Compound & Space group & System & Functional & Result & expt. \\
\hline
CaSiO$_{3}$ & #167 & in the CaCO$_{3}$ lattice & r2SCAN & average distance from each atom to its closest neighbor 1.690 Å; Si-site bond length averaged over the 3 nearest neighbours 1.553 Å & - \\
BaAlSi & P-6m2 & on the lattice of BaAlGe & PBEsol & second-order elastic constant C$_{13}$ 21.10 GPa; second-order elastic constant C$_{33}$ 69.63 GPa; second-order elastic constant C$_{44}$ 36.89 GPa; intraband plasma frequency ω$_{p}$ (isotropic average) 3.418 eV; ħω_p,ab 3.848 eV; Drude ħω_p (c-axis component) 2.333 eV & - \\
rock-salt BaO & Fm-3m & - & B3LYP & theoretical electronic band gap 3.70 eV & band gap = 4.2 eV (single crystal) \\
yttrium scandium gallium nitride (YScGaN$_{3}$) & #156 & - & PBEsol & ε(0) 50.0 & - \\
half-Heusler ScNiSb & - & (001) biaxial strain, ε$_{∥}$ = +2.25%, ε$_{⊥}$ = 0 & HSE06 & theoretical smallest direct gap 1.578 eV & - \\
zinc-blende BeSe & - & -1.5% (001) biaxial strain & rSCAN & theoretical electronic band gap 2.94 eV & unstrained BeSe (F-43m): band gap = 4.2 eV \\
beta1-Cu$_{3}$Al & #225 & - & LDA & electronic density of states near the Fermi level (within about 0.2 eV) 0.267 states/eV per atom; average band velocity magnitude at E$_{F}$ 11.79 10⁵ m/s & - \\
yttrium aluminum nitride (YAl$_{2}$N$_{3}$) & #164 & - & PBEsol & theoretical density 4.980 g/cc; average distance from each atom to its closest neighbor 2.138 Å; lattice parameter a 3.081 Å; lattice constant c 7.497 Å; Y-site bond length averaged over the 6 nearest neighbours 2.314 Å & - \\
intermetallic Mg$_{2}$La & #227 & - & PBEsol & electronic density of states near the Fermi level (within about 0.2 eV) 0.930 states/eV per atom; intraband plasma frequency ω$_{p}$ (isotropic average) 3.534 eV; mean ρ$_{0}$ × λ over crystal directions 15.29 10⁻¹⁶ Ω m² & - \\
AlScIn2N4 & R3m & - & PBEsol & second-order elastic constant C$_{33}$ 411.6 GPa; second-order elastic constant C$_{44}$ 108.7 GPa; Poisson's ratio (Hill) 0.257; polycrystalline longitudinal elastic wave velocity v$_{l}$ 7.374 km s⁻¹; transverse sound velocity v$_{t}$ of the polycrystalline aggregate 4.217 km s⁻¹; θ$_{D}$ from elastic constants 624.1 K & - \\
magnesium zinc selenide (MgZnSe$_{2}$) & #156 & (0001) biaxial strain, ε$_{∥}$ = +2%, ε$_{⊥}$ = 0 & PBEsol+D3 & directionally averaged hole effective mass (harmonic mean) 0.360 m_e; energy difference ΔE with respect to the unstrained lattice 7.681 meV per atom; average of the two in-plane principal stresses (tension taken as positive) 2.485 GPa & - \\
AgCuIn2 & P-3m1 & - & PBEsol & min. optical phonon freq. at Γ (imag. as negative) 102.4 cm⁻¹; phonon-limited basal-plane resistivity at 300 K 7.450 micro-ohm cm; c-axis electron-phonon resistivity at 300 K 10.88 micro-ohm cm; λ 0.534; mean free path of electrons at 300 K 10.44 nm & - \\
LiIrGa2 & Fm-3m & - & PBEsol & second-order elastic constant C$_{44}$ 88.92 GPa; Poisson's ratio (Hill) 0.359 & - \\
intermetallic AgCuSn$_{2}$ & #164 & - & PBEsol & average volume per atom 20.3 Å³/atom & - \\
alpha-Li$_{2}$O & - & - & r2SCAN & theoretical smallest direct gap 6.135 eV & - \\
intermetallic ZrAgCuAl & #99 & in the TiAgCuAl lattice & r2SCAN & theoretical electronic band gap 0.00 eV & - \\